First-principles data

Within r²SCAN, a neutral germanium vacancy defect (site 4 of 5) in Ge₁₁Sn in #21 (24-atom cell, Sn-rich) is found to have a defect formation energy of 2.62 eV. Within LDA, ordered BaAgCuSe₁.₅S₀.₅ in #8 is found to have a theoretical band gap of 0.89 eV.